DFT results

Sm3TaO7 (C2221) was studied in r2SCAN meta-GGA, where its ρ_calc equals 7.95 g/cm^3 and its decomposition energy (negative if stable) equals -28 meV atom⁻¹. Within r²SCAN+rVV10, BiSc4Te3 (P-6m2, no. 187) is found to have a net magnetic moment μ of 0.00 Bohr magnetons per atom. Ba2OTe (P4/nmm, no. 129) (gap: HSE06) was studied in the Bethe-Salpeter equation (on r²SCAN's bands, from HSE06's gap), where its excitation energy of the lowest bright exciton (using the HSE06 band gap) equals 2.57 eV. Within r2SCAN meta-GGA, Zr26PtP27 (Fm-3m) is found to have a bulk modulus B of 141 GPa. Within HSE06+D3, (NSF3)15(PSF3) (Cm, no. 8) is found to have a ΔH_f of -0.85 eV/atom. Fe3Al2Si (P-3m1, no. 164) was studied in r2SCAN meta-GGA (remark: the magnetic order is undecided), where its net magnetic moment μ equals 0.00 Bohr magnetons per atom. The (111) surface of Ba2PdGe3 (Fmmm) was studied in DFT (PBEsol), where its γ_surf equals 0.65 J m⁻². MnIr5 (P2/m, no. 10) was studied in r2SCAN meta-GGA, where its bulk modulus B equals 313 GPa. Within r2SCAN meta-GGA, the Y3AgN(211) surface (Pm-3m, no. 221) is found to have a γ_surf of 1.24 J m⁻². Sc5O (C2/c, no. 15) was studied in r2SCAN meta-GGA (remark: the magnetic order is undecided), where its highest magnetic moment on any atom equals 0.08 μ_B, its magnetization equals 0.08 T and its magnitude of the spin polarisation of the Fermi-level density of states equals 4 %. Within r²SCAN+U, MgNiO3 (P63/mmc, no. 194) is found to have an atomic volume of 10.0 Å³ per atom. Co2BeB2 (P4/mbm, no. 127) was studied in r2SCAN meta-GGA, where its shear modulus of elasticity equals 141 GPa and its Young's modulus E equals 359 GPa. Within HSE06 hybrid DFT, Tl2Au2P2Se6 (C2/m, no. 12) is found to have a theoretical direct band gap of 1.75 eV and a theoretical E_g (with SOC) of 1.69 eV. Within HSE06 hybrid DFT, Bi4Se3S3 (Pmc21, no. 26) is found to have a theoretical band gap of 1.70 eV. V4SiC2 (Cmcm, no. 63) (compare: mixture) was studied in RPBE against the same mixture relaxed again, where its RPBE reaction energy for formation from the competing phases equals 51 meV atom⁻¹. La3SnSi (I4/mcm, no. 140) was studied in r²SCAN+rVV10 (remark: the magnetic order is undecided), where its highest magnetic moment on any atom equals 0.20 μ_B, its magnetization equals 0.04 T, its magnitude of the spin polarisation of the Fermi-level density of states equals 7 % and its E(lowest non-FM order) − E(FM) equals 2 meV per magnetic atom. the ThCo3Si2(20-21) surface (P6/mmm, no. 191) was studied in r2SCAN meta-GGA, where its γ_surf equals 1.79 J m⁻². Within r2SCAN meta-GGA, BaMg8Zn4 (I4/mmm, no. 139) is found to have a theoretical band gap of 0.00 eV. Within r2SCAN meta-GGA, Y3CBi (Cmmm, no. 65) is found to have a γ (most stable face and termination, C-rich limit) of 0.51 J m⁻² and a Φ (lowest-energy face, lowest-energy termination, C-rich limit) of 3.78 eV. Within r2SCAN meta-GGA, Ca3Ni2Ga9 (Immm, no. 71) is found to have a ΔH_f of -0.48 eV/atom. Within r²SCAN, harmonic, BaPd3Hg2 (P6/mmm, no. 191) (element: Ba) is found to have a minimum optical phonon frequency at q = 0 (r2SCAN, imaginary given as negative) of -10 cm^-1, a highest zone-centre mode frequency from r²SCAN, neglecting LO–TO splitting of 184 cm^-1, a r2SCAN minimum phonon frequency ω_min over cell-doubling modes (< 0 if imaginary) of -12 cm^-1, a largest-magnitude imaginary frequency in the r2SCAN phonon spectrum (shown as negative, 0 if none) of -12 cm^-1 and a maximum phonon frequency (r2SCAN) of 192 cm^-1. Within r2SCAN meta-GGA, Ta3GeC (Cmcm) is found to have a shear modulus of elasticity of 120 GPa and a Young's modulus E of 310 GPa. Within r2SCAN meta-GGA, Cd5Se4S (R3m) is found to have a theoretical band gap of 1.04 eV. MgHgZn2S4 (I-42m) was studied in r2SCAN meta-GGA, where its net magnetic moment μ equals 0.00 Bohr magnetons per atom.